First-principles data

Formula, Space group, Case, Functional, ε(+1/0) − Ev [eV], Ec − ε(+1/0) [eV], ε(0/-1) − Ev [eV], Ec − ε(0/-1) [eV]
Sr3B6O11F2, P21, "La on Sr's site, site 2a at 0.45 0.16 0.95", r2SCAN with HSE06 band edges, 5.71, 1.53, 5.92, 1.32